First-principles data

Mg2Ga2Te2S3 (P-3m1), wavelength: 1310 by HSE06 with independent particles, at 1310 nm => n at 1310 nm (HSE06, for ħω < direct E_g) 2.54, birefringence Δn at 1310 nm from the HSE06 band structure (for a photon energy below the direct gap) 0.059